Simulation summary

DD-RSH-CAM run on ScGa₃Al₃N₇ [Cm] finished: theoretical largest gap near EF = 4.618 eV, theoretical HOMO-LUMO gap = 4.618 eV
PBEsol+U run on tetragonal PbTiO3 [P4mm], Au substituting for Ti, 1 in 8 (remark: doubtful) finished: theoretical largest gap near EF = 1.103 eV
HSE run on CdZn2Se3 [I-4m2], neutral Zn vacancy, 30-atom cell finished: theoretical largest gap near EF = 1.978 eV, theoretical HOMO-LUMO gap = 0.000 eV
DFT-LDA run on BiSb5Se6Te3 [P1], neutral Se vacancy (site 6 of 6), 30-atom cell finished: theoretical largest gap near EF = 0.259 eV, theoretical HOMO-LUMO gap = 0.259 eV
DD-PBE0 run on Cs₂ZnSnTe₄ [I4̄2m] finished: theoretical largest gap near EF = 1.877 eV, theoretical HOMO-LUMO gap = 1.877 eV
GGA-PBEsol run on Ca₃C₃Cl₂ [Cmcm], calcium-site lanthanum (La_Ca) (8-fold site), on 1 of 12 sublattice sites finished: theoretical largest gap near EF = 1.017 eV, theoretical HOMO-LUMO gap = 0.000 eV
HSE run on Mg₃Cd₂Zn₃O₈ [Pm], neutral oxygen vacancy defect (Vac_O) (site 5 of 8), 32-atom simulation cell finished: theoretical largest gap near EF = 2.616 eV, theoretical HOMO-LUMO gap = 2.616 eV
HSE run on K₂Na₂SeTe [P4mm] finished: theoretical largest gap near EF = 2.734 eV, theoretical HOMO-LUMO gap = 2.734 eV
HSE run on thortveitite-type indium digermanate, indium-site chromium (Cr_In), on 1 of 6 sublattice sites finished: theoretical largest gap near EF = 3.459 eV, theoretical HOMO-LUMO gap = 3.459 eV, total spin moment per cell = 3 μ_B, highest spin moment of any atom = 2.626 μ_B; vs experiment: undoped In2Ge2O7 (C2/m): band gap 4.43 eV
M06-SX run on barium silicide [Pnma], silicon-site cadmium (Cd_Si) (site 1 of 3), on 1 of 16 sublattice sites finished: theoretical largest gap near EF = 0.716 eV, theoretical HOMO-LUMO gap = 0.716 eV; vs experiment: undoped BaSi2 (orthorhombic BaSi2 type, Pnma): band gap 1.3 eV (300 K, indirect)
r²SCAN run on hexagonal Gd2O3 [P-3m1] finished: theoretical largest gap near EF = 4.154 eV, theoretical HOMO-LUMO gap = 4.154 eV; vs experiment: Gd2O3 (bixbyite, Ia-3): band gap 5.3 eV
DSH run on Li₆CuB₄O₁₀ [P1] (remark: doubtful) finished: theoretical largest gap near EF = 8.281 eV